Simulation summary

harmonic transition-state theory on RPBE//rev-vdW-DF2 gives SiBr<sub>3</sub>N(CH<sub>3</sub>)<sub>2</sub>(ads) → SiBr<sub>2</sub>N(CH<sub>3</sub>)<sub>2</sub>(ads) + Br(ads) on Si-terminated C54-phase TiSi<sub>2</sub>(111) a log10 of the backward rate constant in site⁻¹ s⁻¹ at 300 °C and unit coverages of 0.7 and a common logarithm of the reaction probability per molecule striking the surface from the gas at 300 °C of -15.2.

harmonic transition-state theory on r2SCAN+rVV10//rev-vdW-DF2 gives the surface reaction BO(ads) → B(ads) + O(ads) on Al-terminated Al<sub>3</sub>Ti(110) (remark: the same calculation in rev-vdW-DF2 missed its lab check on barriers; the surface itself rearranges) a log10 of the backward rate constant in site⁻¹ s⁻¹ at 300 °C and unit coverages of 4.1.

harmonic transition-state theory on r2SCAN+rVV10//rev-vdW-DF2 predicts that WBr5(a) + H(a) → WBr4(a) + HBr(a) on tetragonal WSi2(112) (Si-terminated) (remark: the same calculation in rev-vdW-DF2 missed its lab check on barriers; the surface itself rearranges) has a log10 of the backward rate constant in site⁻¹ s⁻¹ at 300 °C and unit coverages of 7.1.

harmonic transition-state theory on optB88-vdW//rev-vdW-DF2 predicts that the reaction cyclo[C(CC)CHCHCHCHCH]* → cyclo[C(CC)CCHCHCHCH]* + H* on Mo(111) (remark: the same calculation in rev-vdW-DF2 missed its lab check on barriers; a lower minimum than the products' lies just after the saddle) has a log10 of the backward rate constant in site⁻¹ s⁻¹ at 300 °C and unit coverages of 4.6.

harmonic transition-state theory on r2SCAN+rVV10//rev-vdW-DF2 predicts that SiFN(CH<sub>3</sub>)<sub>2</sub>(ads) → SiN(CH<sub>3</sub>)<sub>2</sub>(ads) + F(ads) on Si-terminated tetragonal MoSi<sub>2</sub>(112) (remark: the same calculation in rev-vdW-DF2 missed its lab check on barriers) has a log10 of the backward rate constant in site⁻¹ s⁻¹ at 300 °C and unit coverages of 4.5.

harmonic transition-state theory on rev-vdW-DF2 gives SiI<sub>3</sub> loss from the ring (cyclo[CH(SiI<sub>3</sub>)CHCHCHCH]* → (Cp)* + SiI<sub>3</sub>*) on the Si-terminated (011) face of PtSi with axes b < a < c (remark: this method missed its lab check on barriers; a pose with a barely broken bond is lower) a log10 of the backward rate constant in site⁻¹ s⁻¹ at 300 °C and unit coverages of 1.0.

harmonic transition-state theory on optB88-vdW//rev-vdW-DF2 gives the reaction Cu(cyclo[CH2CH2CHCHCH2CHCHCH])(hfac)* → Cu(hfac)* + cyclo[CH2CH2CHCHCH2CHCHCH]* on Al-terminated θ-CuAl2(001) (hfac: hexafluoroacetylacetonate) (remark: the same calculation in rev-vdW-DF2 missed its lab check on barriers; the saddle has no imaginary mode on a rigid slab; further bonds break past the saddle) a log10 of the backward rate constant in site⁻¹ s⁻¹ at 300 °C and unit coverages of -2.8.

harmonic transition-state theory on RPBE//rev-vdW-DF2 gives the reaction [CH3][N]1[Si]2[N]([CH3])[C]12[CH3]* → cyclo[C(CH3)N(CH3)SiN(CH3)]* on Ru(10-11) (remark: the barrier may be far too high, as the path may not begin at the reactant's lowest pose; further bonds break past the saddle) a log₁₀ of the backward rate constant k<sub>b</sub> (s⁻¹) at 300 °C of 10.1.